Simulation summary

We ran r2SCAN+rVV10 on a free-standing (001) film of 6 cation layers cut from monoclinic (P21/c) Hf0.5Zr0.5O2 (Hf and Zr in alternate planes, at -1.5% biaxial strain, bare) (remark: this method missed its lab check) and found that its change from the bulk in the spacing between cation layers 1 and 2 (counted from the face with the higher vacuum level) is 1.5 %, its change from the bulk in the spacing between cation layers 2 and 3 (counted from the face with the higher vacuum level) is 1.1 %, its change from the bulk in the spacing between cation layers 3 and 4 (counted from the face with the higher vacuum level) is 1.0 %, its change from the bulk in the spacing between cation layers 4 and 5 (counted from the face with the higher vacuum level) is 1.1 % and its change from the bulk in the spacing between cation layers 5 and 6 (counted from the face with the higher vacuum level) is 1.3 %.